Calculated properties

[r²SCAN+rVV10] tetragonal P42/nmc ZrO2 with Er substituting 6.25% of the cation sites and charge-compensating vacancies on 1.56% of the O sites, -2% biaxial strain relative to the polar phase's (001) plane, lowest-energy orientation for this phase, one Zr30Er2O63 SQS cell: effective coordination number of Er = 7.7, average bond length of Er = 2.296 Å, effective coordination number of Zr = 6.9, average bond length of Zr = 2.150 Å, effective coordination number of O = 3.5, average bond length of O = 2.158 Å